unimolecular rate theory on ωB97M(2)//PBE0-D3(BJ) run on gaseous Al(N(CH3)2)2Br, at 10 Pa with 100 Pa N2 as the bath gas (remark: the same calculation in ωB97M-V missed its lab check on main-group rates) finished: log10 of the summed rate of all one-step unimolecular decomposition pathways in s⁻¹ at 100 °C = -11.8, log10 of the summed rate of all one-step unimolecular decomposition pathways in s⁻¹ at 200 °C = -6.4, log10 of the summed rate of all one-step unimolecular decomposition pathways in s⁻¹ at 300 °C = -2.9, log10 of the summed rate of all one-step unimolecular decomposition pathways in s⁻¹ at 400 °C = -0.4, temperature at which the total single-step unimolecular decomposition rate constant reaches 0.01 s⁻¹ = 335 °C
r2SCAN+rVV10 run on ReF6 on clean Cu(111), molecularly adsorbed at 1.14 per nm² finished: shortest bond length between an F atom of the adsorbate and an Cu atom of the surface = 2.04 angstrom, largest change in Re-F bond length on adsorption = 0.141 angstrom
RPBE at r2SCAN's lattice run on α-quartz silica (P3221, #154), (B(Si)–C(O)) defect complex, charge 0, C1 symmetry, local vibrational mode: the highest of 3, mainly a stretch of O-B (remark: its lab check passed, but had no case like this) finished: harmonic frequency = 1335 1/cm
r²SCAN run on orthorhombic Lu2Ni2Al (Immm, #71), r2SCAN-optimized geometry with lattice parameters a < b < c finished: G/A (ballistic) across (001) = 0.522 ×10¹⁵ S/m², G/A (ballistic) across (100) = 0.675 ×10¹⁵ S/m², G/A (ballistic) across (010) = 0.355 ×10¹⁵ S/m², G/A (ballistic) across (110) = 0.597 ×10¹⁵ S/m², G/A (ballistic) across (101) = 0.686 ×10¹⁵ S/m², G/A (ballistic) across (011) = 0.416 ×10¹⁵ S/m²